Simulation summary

When Bi2AsSe (space group R-3m) is calculated with DFT-PBEsol, the mean density of states in a window of roughly ±0.2 eV centred on EF is 0.496 states/eV per atom and the mean Fermi speed is 9.159 10⁵ m/s. We ran HISS on L12 AuAg3 (space group Pm-3m) and found that its theoretical band gap is 0.00 eV. We ran r2SCAN+rVV10 on the (1 0 1) face of tetragonal Th2Ge (space group I4/mcm) (film 11.6 angstroms in thickness) and found that its γ_surf is 1.57 J/m^2. When ZrTaIr2 (space group P4/mmm) is calculated with PET-OMAD-S (machine-learned potential), the VRH shear modulus G is 74.84 GPa, the isotropic Young's modulus in the Voigt–Reuss–Hill (VRH) scheme is 201.8 GPa, the single-crystal elastic constant C11 is 337.2 GPa, the single-crystal elastic constant C12 is 129.8 GPa, the single-crystal elastic constant C13 is 178.1 GPa and the single-crystal elastic constant C33 is 357.3 GPa. When Sn_Sb in rhombohedral Fr5AgSb2 (space group R-3m) (1 of 8 replaced) is calculated with Hartree-Fock (remark: doubtful), the theoretical largest spacing between adjacent energy levels near the Fermi level is 4.844 eV and the theoretical gap between the highest occupied and lowest unoccupied levels is 4.844 eV. When the (0 1 0) face of orthorhombic Pb5S2SeTe2 (space group Imm2) (film 6.2 angstroms in thickness) is calculated with mTASK, the ionization energy is 4.30 eV. When an isolated sheet of monoclinic Hf2S3Se (space group Pm) (thickness 1 layer) is calculated with rVV10, the energy of cleavage is 0.36 J/m^2. When the (11-20) surface of TlMnVCl6 (space group P312) (12.6 Å film) is calculated with DFT-PBEsol, the net magnetic moment μ is 0.78 μ_B/atom. When V_Au (q = 0) (7-fold site) in orthorhombic BaCa2Au2 (space group Cmc2_1) (30-atom cell, μi = μi(pure element)) is calculated with BEEF-vdW (remark: doubtful: it includes the strain energy of another functional's geometry), the defect formation energy is 1.71 eV. We ran DD-RSH-CAM on V_S (q = 0) in tetragonal CdHgS2 (space group I-42d) (32-atom supercell) and found that its theoretical largest spacing between adjacent energy levels near the Fermi level is 2.066 eV and its theoretical gap between the highest occupied and lowest unoccupied levels is 2.066 eV. We ran DFT-r2SCAN on Rh_i (q = 0) in monoclinic Ba4RhO (space group P2/m) (24-atom supercell) and found that its mean density of states in a window of roughly ±0.4 eV centred on EF is 0.570 states/eV per atom. When tetragonal Cd2SnGeAs4 (space group I-42m) is calculated with PET-OMat-S (machine-learned potential), the VRH shear modulus G is 20.87 GPa, the isotropic Young's modulus in the Voigt–Reuss–Hill (VRH) scheme is 54.85 GPa, the single-crystal elastic constant C11 is 66.75 GPa, the single-crystal elastic constant C12 is 40.91 GPa, the single-crystal elastic constant C13 is 38.95 GPa and the single-crystal elastic constant C33 is 70.70 GPa. When the (11-20) surface of Ba4Rh2AuZn (space group P-6m2) (11.3 Å film) is calculated with DFT (LDA) (remark: doubtful: it includes the strain energy of another functional's geometry), the γ_surf is 0.83 J/m^2. When Ga substituting for Sn (site 2 of 2) in MgSn4Se5 (space group C2/m) (1 in 12) is calculated with DFT-HSE06 (remark: doubtful: a reported test of magnetic order or of stability may not show what is said of it), the ΔE_sub is 0.27 eV. We ran DFT-r2SCAN on Pt_Ni (12-fold site) in tetragonal CeNi9Si2 (space group I4_1/amd) (1 of 18 replaced) and found that its unit-cell parameter a is 9.761 Å, its cell length c is 6.162 Å, its average bond length at the dopant site (12 nearest neighbors) is 2.624 Å and its relative change in volume per atom is 1.747 %. When an isolated sheet of rhombohedral Zr2PS2 (space group R-3m) (2-layer) is calculated with DFT-r2SCAN, the mean density of states in a window of roughly ±0.2 eV centred on EF is 0.371 states/eV per atom.